Relaxed structures from a DFT study of Ti substituting for Hf at the (011) twin boundary in monoclinic HfO2

They can include metastable forms and reference structures, such as a clean host or a free molecule. Learned potentials proposed many of the starting structures, and made any amorphous part.

A periodic cell (107 Hf, 216 O and 1 Ti atoms), relaxed in r2SCAN:
324
Lattice="9.3556 -7.3571 0 5.9847 7.3571 0 -0.0218 0.1695 32.8333" pbc="T T T"
O 5.678 -2.592 0.138
O 10.791 -2.593 0.139
O 6.548 4.764 0.138
Hf 8.751 -5.637 0.484
O 8.056 -3.53 0.475
O 2.756 0.316 0.451
O 7.871 0.317 0.452
O 12.984 0.316 0.451
Hf 4.506 1.72 0.486
Hf 9.621 1.721 0.484
O 3.813 3.826 0.477
O 8.927 3.827 0.474
Hf 4.055 -1.5 0.676
Hf 9.169 -1.499 0.678
Hf 4.927 5.857 0.678
O 10.474 -5.054 1.345
O 6.231 2.303 1.344
O 11.347 2.303 1.342
O 5.039 -0.004 1.713
O 10.155 -0.002 1.712
O 15.266 -0.003 1.713
Hf 6.511 -3.419 1.987
Hf 11.623 -3.419 1.988
Hf 7.382 3.938 1.987
O 2.436 -1.492 2.226
O 7.549 -1.491 2.226
O 12.663 -1.491 2.227
O 7.645 -5.275 2.393
Hf 1.792 0.542 2.375
Hf 6.906 0.542 2.375
Hf 12.021 0.543 2.373
O 3.402 2.081 2.394
O 8.516 2.082 2.391
O 4.735 -2.53 2.496
O 9.85 -2.525 2.499
O 5.608 4.829 2.499
O 10.07 -6.059 3.942
O 5.829 1.299 3.942
O 10.945 1.302 3.939
O 7.143 -3.355 4.022
O 12.254 -3.356 4.023
O 8.014 4.001 4.022
Hf 3.632 -1.866 4.081
Hf 8.742 -1.864 4.083
Hf 4.501 5.491 4.083
O 2.963 0.171 4.181
O 8.078 0.173 4.18
O 13.191 0.173 4.183
Hf 8.284 -5.223 4.445
Hf 4.041 2.132 4.445
Hf 9.156 2.136 4.442
O 5.371 -1.274 4.999
O 10.478 -1.272 5.011
O 6.235 6.084 5.009
O 9.432 -3.63 5.051
O 5.188 3.725 5.055
O 10.305 3.729 5.053
Hf 1.395 0.296 5.688
Hf 6.508 0.296 5.688
Hf 11.62 0.298 5.685
O 6.722 -5.112 5.947
O 2.477 2.24 5.943
O 7.588 2.237 5.939
Hf 6.082 -3.07 5.957
Hf 11.19 -3.076 5.957
Hf 6.949 4.281 5.956
O 2.531 -1.593 6.068
O 7.647 -1.588 6.074
O 12.757 -1.594 6.071
O 9.87 1.207 6.247
O 9.001 -6.154 6.257
O 4.75 1.188 6.253
O 10.032 -2.469 7.537
O 4.935 -2.444 7.53
O 5.803 4.901 7.535
O 2.037 0.342 7.719
O 7.15 0.339 7.722
O 12.268 0.34 7.712
Hf 7.851 -5.534 7.823
Hf 3.609 1.819 7.825
Hf 8.717 1.824 7.816
O 8.079 3.864 7.849
O 7.223 -3.485 7.867
O 12.322 -3.492 7.851
Hf 3.175 -1.551 8.091
Hf 13.412 -1.554 8.09
Hf 8.291 -1.537 8.104
O 9.454 0.033 8.726
O 5.367 2.372 8.739
O 10.469 2.384 8.746
O 9.582 -4.959 8.777
O 4.317 0.019 8.777
O 14.552 0.019 8.762
Hf 5.636 -3.384 9.336
Hf 10.759 -3.384 9.334
Hf 6.517 3.959 9.344
O 6.721 -1.433 9.607
O 11.84 -1.427 9.606
O 7.58 5.921 9.601
Hf 0.947 0.603 9.697
Hf 6.054 0.6 9.699
Hf 11.177 0.605 9.662
O 6.777 -5.271 9.756
O 3.856 -2.541 9.839
O 2.542 2.097 9.766
O 7.66 2.083 9.773
O 9.059 -2.403 9.913
O 4.73 4.804 9.852
O 9.176 -6.16 11.281
O 10.027 1.138 11.285
O 4.941 1.25 11.289
O 6.276 -3.34 11.376
O 11.373 -3.338 11.397
Hf 2.755 -1.831 11.404
Hf 7.84 -1.841 11.442
Hf 13.004 -1.83 11.414
O 7.136 4 11.396
O 2.131 0.21 11.555
O 7.227 0.209 11.575
O 12.349 0.21 11.554
Hf 7.423 -5.215 11.773
Hf 3.179 2.133 11.792
Hf 8.27 2.127 11.808
O 4.595 -1.279 12.114
O 5.48 6.065 12.143
O 8.595 -3.642 12.314
O 9.438 3.743 12.402
O 4.296 3.781 12.46
O 9.514 -1.285 12.63
Hf 0.514 0.223 13.12
Hf 5.605 0.226 13.122
Hf 10.82 0.302 13.091
O 10.977 -5.137 13.291
Hf 10.285 -3.117 13.305
O 6.852 -1.624 13.322
O 11.941 -1.577 13.322
O 6.753 2.271 13.314
O 11.857 2.285 13.292
O 7.786 5.759 13.338
Hf 5.121 -2.988 13.355
Hf 6.029 4.354 13.351
O 8.233 -6.054 13.622
O 3.999 1.331 13.648
O 9.15 1.298 13.682
O 4.562 -1.212 14.574
O 5.451 6.127 14.618
O 8.877 -3.516 15.049
Hf 7.134 -5.251 15.08
O 6.351 -3.325 15.129
O 11.465 -3.319 15.062
Hf 7.76 -1.671 15.118
Hf 12.89 -1.674 15.119
O 6.776 0.328 15.139
O 11.915 0.32 15.115
Hf 2.886 2.115 15.112
Hf 8.001 2.103 15.101
O 7.231 4.034 15.12
Hf 2.676 -1.673 15.151
O 1.686 0.332 15.181
O 9.755 3.836 15.234
O 4.621 3.833 15.271
O 9.695 -1.202 15.525
O 8.275 -6.059 16.53
O 4.036 1.332 16.568
O 9.102 1.299 16.592
Hf 10.21 -3.009 16.802
Hf 5.147 -3.161 16.867
O 11.936 -1.687 16.929
O 6.767 -1.614 16.904
O 11.862 2.201 16.94
Hf 5.975 4.235 16.865
O 7.551 5.733 16.911
O 10.991 -5.057 16.953
O 6.734 2.237 16.971
Hf 10.73 0.171 17.063
Hf 0.554 0.273 17.103
Hf 5.68 0.281 17.105
O 4.251 -1.315 17.366
O 5.113 6.041 17.51
O 8.549 -3.654 17.853
O 9.61 -1.324 17.977
O 4.379 3.705 18.035
O 9.469 3.693 17.962
Hf 7.407 -5.279 18.398
Hf 3.169 2.141 18.421
Hf 8.312 2.104 18.428
O 12.357 0.11 18.648
O 2.092 0.204 18.633
Ti 12.954 -1.884 18.737
Hf 2.712 -1.845 18.735
O 7.208 0.19 18.661
O 6.227 -3.335 18.823
Hf 7.847 -1.86 18.798
O 7.131 4.052 18.833
O 9.117 -6.293 18.926
O 11.441 -3.282 18.851
O 4.842 0.985 18.938
O 10.032 1.118 18.92
O 4.786 5.116 20.19
O 3.977 -2.271 20.264
O 8.994 -2.447 20.359
O 2.518 2.09 20.437
O 7.62 2.099 20.44
O 12.759 2.083 20.424
Hf 0.94 0.632 20.528
Hf 6.057 0.626 20.529
Hf 11.183 0.601 20.485
O 6.713 -1.402 20.635
O 11.811 -1.419 20.613
O 7.588 5.963 20.612
Hf 10.759 -3.352 20.84
Hf 6.469 4.011 20.826
Hf 5.62 -3.371 20.851
O 10.396 2.435 21.311
O 5.252 2.458 21.276
O 9.546 -4.929 21.351
O 9.473 0.058 21.53
O 4.392 0.073 21.61
O 14.61 0.069 21.585
Hf 3.176 -1.481 22.08
Hf 8.296 -1.496 22.103
Hf 13.373 -1.469 22.058
O 7.176 -3.447 22.337
O 12.318 -3.435 22.323
O 8.045 3.923 22.297
Hf 7.855 -5.468 22.383
Hf 3.604 1.893 22.389
Hf 8.723 1.89 22.37
O 2.046 0.426 22.499
O 7.157 0.431 22.503
O 12.264 0.425 22.487
O 5.694 4.826 22.629
O 4.826 -2.554 22.668
O 9.98 -2.513 22.681
O 9.938 1.439 23.939
O 4.84 1.471 23.944
O 9.07 -5.905 23.954
O 2.511 -1.523 24.109
O 7.629 -1.522 24.123
O 12.744 -1.509 24.108
Hf 6.061 -2.984 24.222
Hf 11.187 -2.975 24.227
Hf 6.925 4.381 24.199
O 6.717 -5.018 24.312
O 2.479 2.346 24.307
O 7.594 2.355 24.297
Hf 1.378 0.389 24.524
Hf 6.494 0.391 24.523
Hf 11.609 0.39 24.521
O 5.269 -1.159 24.982
O 10.396 -1.161 25.01
O 6.142 6.194 24.978
O 9.532 -3.535 25.345
O 5.285 3.827 25.329
O 10.399 3.821 25.341
Hf 8.297 -5.086 25.764
Hf 4.057 2.273 25.762
Hf 9.165 2.271 25.756
O 2.947 0.316 25.987
O 8.058 0.318 25.989
O 13.173 0.316 25.994
Hf 3.616 -1.701 26.081
Hf 8.734 -1.7 26.088
Hf 4.492 5.661 26.082
O 7.157 -3.159 26.178
O 12.278 -3.156 26.18
O 8.024 4.201 26.169
O 5.68 1.153 26.35
O 10.794 1.157 26.348
O 9.921 -6.212 26.354
O 4.85 -1.999 27.676
O 9.963 -2.002 27.685
O 5.722 5.359 27.676
O 7.661 -5.12 27.777
O 3.418 2.236 27.774
O 8.531 2.239 27.77
Hf 1.859 0.793 27.875
Hf 6.973 0.794 27.875
Hf 12.084 0.793 27.874
O 2.482 -1.261 27.98
O 7.596 -1.259 27.982
O 12.709 -1.26 27.984
Hf 6.489 -3.153 28.188
Hf 11.604 -3.153 28.19
Hf 7.361 4.204 28.183
O 10.392 -4.723 28.563
O 6.148 2.635 28.56
O 11.263 2.635 28.562
O 0.407 0.253 29.324
O 5.52 0.253 29.322
O 10.632 0.254 29.321
Hf 4.01 -1.331 29.535
Hf 9.125 -1.329 29.539
Hf 4.882 6.027 29.536
O 8.036 -3.305 29.647
O 3.795 4.051 29.647
O 8.907 4.052 29.643
O 3.031 0.571 29.699
O 8.143 0.573 29.699
O 13.257 0.571 29.7
Hf 8.808 -5.274 29.776
Hf 4.567 2.083 29.777
Hf 9.68 2.085 29.776
O 5.64 -2.395 30.059
O 10.755 -2.395 30.062
O 6.512 4.961 30.057
O 10.187 -4.908 31.321
O 11.058 2.45 31.319
O 5.946 2.451 31.318
O 2.877 -1.41 31.437
O 7.989 -1.408 31.438
O 13.105 -1.41 31.439
O 7.575 -5.125 31.521
Hf 6.783 -3.202 31.532
Hf 11.897 -3.202 31.533
Hf 1.867 0.589 31.459
Hf 6.981 0.59 31.461
Hf 12.094 0.589 31.46
O 3.333 2.231 31.521
O 8.447 2.232 31.521
Hf 7.653 4.155 31.53
O 5.104 0.15 32.083
O 10.217 0.148 32.081
O 5.976 7.505 32.083

A periodic cell (108 Hf and 216 O atoms), relaxed in r2SCAN:
324
Lattice="9.3556 -7.3571 0 5.9847 7.3571 0 -0.0218 0.1695 32.8333" pbc="T T T"
O 5.679 -2.593 0.14
O 10.792 -2.594 0.142
O 6.549 4.763 0.141
Hf 8.751 -5.639 0.484
O 8.057 -3.532 0.477
O 2.755 0.315 0.452
O 7.87 0.315 0.452
O 12.983 0.315 0.452
Hf 4.507 1.717 0.486
Hf 9.621 1.718 0.485
O 3.814 3.824 0.478
O 8.928 3.825 0.476
Hf 4.054 -1.502 0.677
Hf 9.168 -1.501 0.678
Hf 4.926 5.856 0.678
O 10.473 -5.056 1.347
O 6.231 2.301 1.346
O 11.346 2.301 1.343
O 5.038 -0.006 1.715
O 10.153 -0.004 1.713
O 15.265 -0.005 1.714
Hf 6.509 -3.421 1.986
Hf 11.622 -3.421 1.988
Hf 7.38 3.935 1.986
O 2.435 -1.494 2.225
O 7.548 -1.493 2.225
O 12.663 -1.493 2.227
O 7.645 -5.276 2.392
Hf 1.792 0.54 2.374
Hf 6.905 0.541 2.374
Hf 12.021 0.541 2.372
O 3.402 2.08 2.392
O 8.516 2.081 2.39
O 4.734 -2.533 2.496
O 9.849 -2.528 2.499
O 5.606 4.826 2.499
O 10.07 -6.058 3.94
O 5.829 1.3 3.94
O 10.945 1.303 3.937
O 7.142 -3.356 4.02
O 12.253 -3.357 4.021
O 8.013 4 4.02
Hf 3.63 -1.866 4.078
Hf 8.741 -1.865 4.08
Hf 4.499 5.49 4.08
O 2.962 0.17 4.178
O 8.077 0.172 4.177
O 13.19 0.172 4.18
Hf 8.283 -5.224 4.441
Hf 4.04 2.13 4.441
Hf 9.155 2.135 4.439
O 9.429 -3.631 5.05
O 5.371 -1.275 4.993
O 10.477 -1.273 5.005
O 6.235 6.083 5.003
O 5.185 3.724 5.054
O 10.303 3.728 5.052
Hf 1.393 0.295 5.684
Hf 6.506 0.295 5.684
Hf 11.618 0.298 5.68
O 6.72 -5.113 5.943
O 2.475 2.238 5.938
O 7.586 2.236 5.935
Hf 6.948 4.281 5.949
Hf 6.081 -3.071 5.951
Hf 11.189 -3.077 5.95
O 2.53 -1.592 6.063
O 7.646 -1.588 6.068
O 12.756 -1.593 6.065
O 4.746 1.184 6.248
O 9.866 1.204 6.242
O 8.997 -6.159 6.252
O 10.032 -2.465 7.531
O 4.935 -2.44 7.524
O 5.803 4.906 7.528
O 2.034 0.341 7.713
O 7.148 0.339 7.717
O 12.265 0.34 7.707
Hf 7.848 -5.533 7.816
O 12.319 -3.492 7.841
Hf 3.606 1.819 7.818
Hf 8.714 1.824 7.81
O 8.077 3.865 7.84
O 7.221 -3.484 7.859
Hf 3.173 -1.55 8.083
Hf 13.409 -1.554 8.081
Hf 8.289 -1.537 8.097
O 9.45 0.034 8.723
O 5.367 2.371 8.725
O 10.468 2.385 8.735
O 9.582 -4.959 8.764
O 4.313 0.02 8.774
O 14.546 0.019 8.76
Hf 5.634 -3.382 9.327
Hf 10.756 -3.384 9.324
Hf 6.513 3.96 9.332
O 6.719 -1.432 9.598
O 11.837 -1.426 9.598
O 7.578 5.92 9.592
O 6.774 -5.266 9.747
Hf 0.943 0.603 9.688
Hf 6.052 0.602 9.69
Hf 11.176 0.608 9.651
O 3.852 -2.543 9.83
O 2.539 2.099 9.756
O 7.658 2.086 9.764
O 4.72 4.792 9.838
O 9.055 -2.406 9.904
O 9.175 -6.146 11.27
O 10.026 1.145 11.275
O 4.94 1.258 11.28
O 6.271 -3.336 11.367
O 11.369 -3.338 11.387
Hf 2.754 -1.826 11.392
Hf 7.837 -1.837 11.432
Hf 13.005 -1.823 11.398
O 7.133 4 11.385
O 2.13 0.215 11.54
O 12.347 0.216 11.542
O 7.225 0.213 11.563
Hf 7.419 -5.211 11.764
Hf 3.175 2.135 11.782
Hf 8.269 2.128 11.796
O 4.591 -1.273 12.103
O 5.491 6.071 12.092
O 8.587 -3.636 12.308
O 9.432 3.748 12.395
O 4.29 3.791 12.455
O 9.513 -1.28 12.613
Hf 0.505 0.225 13.101
Hf 5.602 0.231 13.111
Hf 10.817 0.308 13.079
O 10.973 -5.139 13.28
Hf 10.283 -3.117 13.282
Hf 5.12 -2.985 13.341
O 6.846 -1.618 13.307
O 11.938 -1.57 13.303
O 6.748 2.27 13.299
O 11.852 2.29 13.281
Hf 6.035 4.359 13.318
O 7.786 5.763 13.321
O 8.227 -6.05 13.612
O 3.995 1.333 13.639
O 9.145 1.301 13.673
O 4.56 -1.213 14.566
O 5.439 6.122 14.554
O 8.872 -3.508 15.041
O 11.458 -3.317 15.038
Hf 7.129 -5.248 15.074
O 6.344 -3.32 15.116
Hf 2.672 -1.672 15.136
Hf 7.743 -1.662 15.107
Hf 12.891 -1.679 15.09
O 6.768 0.331 15.129
O 11.907 0.327 15.101
Hf 2.881 2.115 15.104
Hf 7.991 2.106 15.088
O 7.219 4.035 15.098
O 1.674 0.328 15.168
O 9.745 3.839 15.233
O 4.61 3.834 15.281
O 9.667 -1.183 15.519
O 8.276 -6.046 16.526
O 4.024 1.314 16.56
O 9.09 1.315 16.588
Hf 10.186 -3.011 16.772
O 10.989 -5.055 16.931
Hf 5.142 -3.157 16.86
O 11.899 -1.675 16.882
O 6.766 -1.609 16.9
O 11.856 2.215 16.928
Hf 5.985 4.221 16.85
O 7.572 5.722 16.903
Hf 10.702 0.193 17.041
O 6.732 2.235 16.963
Hf 0.56 0.275 17.087
Hf 5.674 0.278 17.108
O 4.259 -1.315 17.378
O 5.14 6.053 17.427
O 8.541 -3.642 17.839
O 9.621 -1.322 17.977
O 4.405 3.658 18.036
O 9.474 3.692 17.966
Hf 7.401 -5.264 18.396
Hf 3.16 2.121 18.418
Hf 8.3 2.113 18.435
O 2.081 0.2 18.626
O 12.319 0.186 18.631
Hf 12.921 -1.859 18.745
Hf 2.717 -1.85 18.738
O 7.206 0.193 18.661
O 6.231 -3.331 18.826
Hf 7.852 -1.852 18.798
O 7.137 4.05 18.845
O 9.101 -6.311 18.929
O 11.385 -3.34 18.857
O 4.835 0.971 18.943
O 10.004 1.118 18.929
O 3.981 -2.272 20.272
O 4.85 5.103 20.282
O 8.996 -2.441 20.362
O 2.524 2.071 20.449
O 12.761 2.091 20.434
Hf 0.939 0.626 20.532
Hf 6.056 0.626 20.535
Hf 11.168 0.626 20.495
O 7.628 2.093 20.452
O 6.717 -1.4 20.641
O 11.82 -1.406 20.626
O 7.603 5.965 20.622
Hf 5.627 -3.364 20.858
Hf 10.742 -3.371 20.86
Hf 6.487 4.007 20.857
O 5.263 2.449 21.296
O 10.398 2.44 21.323
O 9.541 -4.936 21.353
O 9.48 0.059 21.549
O 4.399 0.07 21.624
O 14.616 0.071 21.607
Hf 3.182 -1.48 22.092
Hf 8.296 -1.495 22.113
Hf 13.397 -1.477 22.088
O 7.182 -3.445 22.347
O 12.316 -3.438 22.331
O 8.065 3.922 22.322
Hf 7.85 -5.47 22.397
Hf 3.609 1.89 22.398
Hf 8.725 1.888 22.387
O 2.048 0.424 22.511
O 7.161 0.428 22.515
O 12.269 0.425 22.503
O 4.836 -2.551 22.676
O 9.975 -2.524 22.692
O 5.709 4.814 22.678
O 9.075 -5.903 23.964
O 9.945 1.441 23.951
O 4.845 1.471 23.957
O 2.52 -1.52 24.125
O 7.633 -1.522 24.133
O 12.75 -1.515 24.128
Hf 6.066 -2.984 24.232
Hf 11.189 -2.978 24.238
Hf 6.941 4.378 24.228
O 6.721 -5.017 24.323
O 2.484 2.345 24.318
O 7.6 2.349 24.313
Hf 1.384 0.389 24.535
Hf 6.498 0.39 24.534
Hf 11.614 0.387 24.532
O 5.275 -1.161 24.993
O 10.398 -1.162 25.014
O 6.152 6.195 25
O 9.538 -3.535 25.358
O 5.298 3.824 25.359
O 10.405 3.82 25.352
Hf 8.303 -5.086 25.774
Hf 4.063 2.273 25.773
Hf 9.173 2.268 25.769
O 2.952 0.317 25.999
O 8.063 0.317 25.999
O 13.179 0.317 26.004
Hf 3.623 -1.699 26.092
Hf 8.739 -1.7 26.097
Hf 4.497 5.66 26.096
O 7.163 -3.16 26.187
O 12.282 -3.158 26.19
O 8.035 4.2 26.186
O 9.926 -6.209 26.364
O 5.683 1.147 26.363
O 10.799 1.152 26.36
O 4.857 -1.997 27.686
O 9.97 -1.999 27.692
O 5.73 5.364 27.69
O 7.666 -5.12 27.786
O 3.424 2.236 27.784
O 8.537 2.236 27.781
Hf 1.865 0.792 27.884
Hf 6.978 0.792 27.884
Hf 12.091 0.792 27.883
O 2.487 -1.261 27.99
O 7.601 -1.261 27.991
O 12.714 -1.262 27.993
Hf 6.494 -3.154 28.196
Hf 11.608 -3.153 28.198
Hf 7.365 4.204 28.194
O 10.398 -4.723 28.572
O 6.154 2.634 28.569
O 11.267 2.634 28.569
O 0.418 0.254 29.339
O 5.531 0.253 29.337
O 10.643 0.253 29.336
Hf 4.015 -1.332 29.544
Hf 9.129 -1.331 29.547
Hf 4.887 6.026 29.547
O 8.041 -3.305 29.654
O 3.039 0.569 29.705
O 8.151 0.57 29.704
O 13.265 0.569 29.705
O 3.8 4.052 29.654
O 8.912 4.052 29.651
Hf 8.811 -5.274 29.783
Hf 4.57 2.083 29.783
Hf 9.683 2.083 29.782
O 5.644 -2.397 30.066
O 10.758 -2.397 30.069
O 6.516 4.96 30.066
O 10.185 -4.91 31.331
O 5.945 2.449 31.327
O 11.058 2.448 31.327
O 2.878 -1.411 31.443
O 7.991 -1.41 31.444
O 13.105 -1.411 31.445
O 7.574 -5.128 31.523
Hf 6.785 -3.204 31.536
Hf 11.899 -3.204 31.538
Hf 1.865 0.586 31.46
Hf 6.979 0.587 31.461
Hf 12.092 0.587 31.46
O 3.332 2.229 31.523
O 8.446 2.229 31.522
Hf 7.656 4.153 31.536
O 5.103 0.146 32.086
O 10.216 0.144 32.084
O 5.974 7.501 32.085
